r2SCAN+rVV10 run on tetragonal scheelite BiVO4, Cr-on-vanadium substitution, 1/4 substitution finished: energy of substitution = 2.63 eV
r2SCAN run on YCo2Ge2 (space group Cmme), Zn substituting for Co (5-fold site), 1 in 12 finished: energy of substitution = 0.05 eV
r2SCAN run on TaW3Se6Te2 (space group P3m1, trigonal), Sb-on-Te substitution (next to 3 Ta), 1/6 substitution (remark: doubtful: it includes the strain energy of another functional's geometry) finished: energy of substitution = 0.88 eV
MACE-MPA-0 (machine-learned potential) run on LaRh2P2 (space group Cmme, orthorhombic), Hf-on-La substitution, 1/6 substitution finished: energy of substitution = 1.89 eV
r2SCAN run on LaPt4Ag (space group F-43m, cubic), Cd-on-Ag substitution, 1/4 substitution finished: energy of substitution = -0.68 eV
PET-MAD-S 1.6 (machine-learned potential) run on HfTaSn2S8 (space group C2/m, monoclinic), Ge-on-Sn substitution, 1/4 substitution (remark: doubtful: it includes the strain energy of another functional's geometry) finished: energy of substitution = 0.73 eV
PBEsol run on Ga3P2As (space group P3m1, trigonal), Al-on-Ga substitution (site 2 of 6), 1/24 substitution finished: energy of substitution = -0.32 eV
vdW-DF3-opt2 run on GeS2 (space group I-42d, tetragonal), Si-on-S substitution, 1/20 substitution (remark: doubtful: it relaxed to a cell whose proportions differ from the given one's by over 8%) finished: energy of substitution = 2.01 eV
rev-vdW-DF2 run on Ta7Mo (space group P4/mmm, tetragonal), Re-on-Mo substitution, 1/4 substitution (remark: doubtful: it includes the strain energy of another functional's geometry) finished: energy of substitution = -0.61 eV
MACE-MPA-0 (machine-learned potential) run on Sr2CuO3 (space group Immm, orthorhombic), Ir-on-Sr substitution, 1/10 substitution (remark: doubtful: the cells may differ in a second way, such as a distortion that only some of them made, so their differences needn't come from the stated change) finished: energy of substitution = 7.35 eV
LDA run on LiSrBi (space group P4/nmm, tetragonal), Zn-on-Li substitution, 1/8 substitution finished: energy of substitution = 1.55 eV
PBEsol run on diamond (C), substitutional Se, 1/54 substitution finished: energy of substitution = 13.77 eV
TM run on Ba2Mg3In4Al (space group C222, orthorhombic), Sn-on-Mg substitution (4-fold site), 1/9 substitution (remark: doubtful: it includes the strain energy of another functional's geometry) finished: energy of substitution = -0.45 eV
PBEsol run on ZnTe (space group P6422, hexagonal), Cr-on-Zn substitution, 1/12 substitution finished: energy of substitution = 1.41 eV
PBEsol run on La2Fe3 (space group P-3m1, trigonal), Mo-on-Fe substitution (6-fold site), 1/18 substitution finished: energy of substitution = 0.65 eV
HSE06 run on B1 InP, Cl-on-P substitution, 1/16 substitution finished: energy of substitution = -2.29 eV
r2SCAN+SOC run on YPd6Sb4 (space group P-6m2, hexagonal), Bi-on-Sb substitution (6-fold site), 1/12 substitution (remark: doubtful: it includes the strain energy of another functional's geometry) finished: energy of substitution = 0.73 eV
SCAN run on ordered PbSe0.5Te0.5 (space group R3m, rhombohedral), As-on-Se substitution, 1/7 substitution (remark: doubtful: it includes the strain energy of another functional's geometry) finished: energy of substitution = 1.69 eV
PBEsol run on In5Ga2Sb7 (space group F222, orthorhombic), Hg-on-In substitution (site 3 of 3), 1/15 substitution finished: energy of substitution = 0.09 eV
r2SCAN run on HfNbCr4 (space group F-43m, cubic), Mn-on-Cr substitution, 1/16 substitution finished: energy of substitution = -0.05 eV
PBEsol run on Ru6Al5P (space group C2/m, monoclinic), Ga-on-Al substitution (site 2 of 3), 1/10 substitution finished: energy of substitution = 0.75 eV
PET-OMat-S (machine-learned potential) run on ordered Cd0.125Zn0.875S0.875Se0.125 (space group P3m1, trigonal), Sb-on-Se substitution, 1/4 substitution finished: energy of substitution = 2.04 eV
r2SCAN+SOC run on Sc2AuAg3 (space group P4mm), In substituting for Au, 1 in 4 (remark: doubtful) finished: energy of substitution = 0.89 eV
PBEsol run on ThCdNAs (space group R-3m), C substituting for N, 1 in 8 finished: energy of substitution = 3.83 eV